- KPu2Cl6 (space group P-31m): r2SCAN+rVV10 nearest-neighbour bond length d(Pu–Cl) 2.79 Å, nearest-neighbour bond length d(K–Cl) 3.10 Å
- Cu4Hf2YSi4 (space group Immm): DFT-r2SCAN nearest-neighbour Si–Si distance 2.37 Å, nearest-neighbour bond length d(Cu–Si) 2.39 Å, nearest-neighbour bond length d(Hf–Si) 2.81 Å, nearest-neighbour bond length d(Y–Si) 2.85 Å
- Ir2RhFe (space group P4/mmm): DFT-r2SCAN nearest-neighbour bond length d(Fe–Ir) 2.61 Å, nearest-neighbour Rh–Rh distance 2.71 Å
- W4Zn3MgO16 (space group P2): DFT-r2SCAN nearest-neighbour bond length d(W–O) 1.79 Å, nearest-neighbour bond length d(Zn–O) 2.02 Å, nearest-neighbour bond length d(Mg–O) 2.06 Å
- La8P3NTe4 (space group R-3m): r2SCAN+rVV10 nearest-neighbour bond length d(La–N) 2.78 Å, nearest-neighbour bond length d(La–P) 2.94 Å, nearest-neighbour bond length d(La–Te) 3.23 Å
- CoMg2Br6 (space group P-31m): r2SCAN+U+rVV10 nearest-neighbour bond length d(Co–Br) 2.61 Å, nearest-neighbour bond length d(Mg–Br) 2.66 Å
- CuPdV3 (space group I4mm): DFT-r2SCAN nearest-neighbour bond length d(V–Cu) 2.56 Å, nearest-neighbour V–V distance 2.57 Å, nearest-neighbour bond length d(Pd–Cu) 2.61 Å
- Ga2Ni3Sr (space group P6/mmm): DFT-r2SCAN nearest-neighbour bond length d(Ni–Ga) 2.43 Å, nearest-neighbour bond length d(Sr–Ga) 3.10 Å
- RuTaSi (space group P-62m): DFT-r2SCAN nearest-neighbour bond length d(Ru–Si) 2.42 Å, nearest-neighbour bond length d(Ta–Si) 2.67 Å
- RhGe13Si17P (space group Pm): DFT-r2SCAN nearest-neighbour bond length d(Rh–P) 2.24 Å, nearest-neighbour bond length d(Si–P) 2.27 Å, nearest-neighbour bond length d(Rh–Si) 2.28 Å, nearest-neighbour Si–Si distance 2.34 Å, nearest-neighbour bond length d(Ge–P) 2.35 Å, nearest-neighbour bond length d(Ge–Si) 2.39 Å
- Ta6W (space group R-3): DFT-r2SCAN nearest-neighbour bond length d(Ta–W) 2.81 Å
- PtScP (space group P-62m): DFT-r2SCAN nearest-neighbour bond length d(Pt–P) 2.42 Å, nearest-neighbour bond length d(Sc–P) 2.65 Å
- CeRh (space group Cmcm): DFT-r2SCAN nearest-neighbour bond length d(Ce–Rh) 2.78 Å
- BiZnSr2Sb (space group Cmc21): r2SCAN+rVV10 nearest-neighbour bond length d(Zn–Bi) 2.82 Å, nearest-neighbour bond length d(Zn–Sb) 2.84 Å, nearest-neighbour bond length d(Sr–Bi) 3.26 Å
- CoAgZn6 (space group Pmm2): DFT-r2SCAN nearest-neighbour Zn–Zn distance 2.52 Å, nearest-neighbour bond length d(Co–Zn) 2.57 Å, nearest-neighbour bond length d(Ag–Zn) 2.69 Å
- Hg2PCl (space group Pmma): r2SCAN+rVV10 nearest-neighbour bond length d(Hg–P) 2.41 Å, nearest-neighbour bond length d(Hg–Cl) 2.65 Å
- TlCsAsH (space group P3m1): r2SCAN+rVV10 nearest-neighbour bond length d(As–H) 1.55 Å, nearest-neighbour bond length d(Cs–H) 2.90 Å, nearest-neighbour bond length d(Tl–As) 3.00 Å
- PtWNb6 (space group I4/mmm): DFT-r2SCAN nearest-neighbour Nb–Nb distance 2.81 Å, nearest-neighbour bond length d(Nb–Pt) 2.82 Å, nearest-neighbour bond length d(Nb–W) 2.82 Å
- AgMgBaSb2 (space group I-4m2): r2SCAN+rVV10 nearest-neighbour bond length d(Ag–Sb) 2.85 Å, nearest-neighbour bond length d(Mg–Sb) 2.85 Å, nearest-neighbour bond length d(Ba–Sb) 3.65 Å
- Bi4Au2Pd9 (space group P-3m1): DFT-r2SCAN nearest-neighbour bond length d(Pd–Bi) 2.67 Å, nearest-neighbour Pd–Pd distance 2.82 Å, nearest-neighbour bond length d(Pd–Au) 2.83 Å
- PtRhNiTi (space group Pmmm): DFT-r2SCAN nearest-neighbour bond length d(Ni–Pt) 2.63 Å, nearest-neighbour bond length d(Ti–Rh) 2.63 Å
- LaCa14Sr (space group P4/mmm): DFT-r2SCAN nearest-neighbour Ca–Ca distance 3.87 Å, nearest-neighbour bond length d(Ca–La) 3.94 Å, nearest-neighbour bond length d(Sr–Ca) 3.95 Å
- Pt7CrCa2P3 (space group I-4m2): DFT-r2SCAN nearest-neighbour bond length d(Pt–P) 2.28 Å, nearest-neighbour bond length d(Cr–Pt) 2.81 Å, nearest-neighbour Pt–Pt distance 2.81 Å, nearest-neighbour bond length d(Ca–P) 3.03 Å
- ZnHg2KF8 (space group P-1): DFT-r2SCAN nearest-neighbour bond length d(Zn–F) 1.97 Å, nearest-neighbour bond length d(Hg–F) 2.11 Å, nearest-neighbour bond length d(K–F) 2.54 Å